According to optB88-vdW, the (110) surface of tetragonal GaAlN2 (P4/mmm) (16.6 Å thick film) has an electron affinity of 3.80 eV.

According to DFT-PBEsol, the neutral H interstitial in rhombohedral Hf3Si3N8 (R3) (supercell size: 28 atoms) has a largest shift of a host atom of 0.295 Å.

According to DFT-PBE, the (100) surface of orthorhombic TiCu (Pnma) (5.2 Å thick film) has a mean distance to the nearest neighbour of 2.573 Å, a distance between the film's outermost nuclei of 3.853 Å and a shortest distance between two atoms of 2.566 Å.

At the DFT (LDA) level, CrNb2CN2 (Imm2) shows a density of states within about 0.2 eV of the Fermi level of 0.485 states/eV per atom, a spin polarisation near the Fermi level of 21.86 % and a largest spin moment on one atom of 2.165 μB.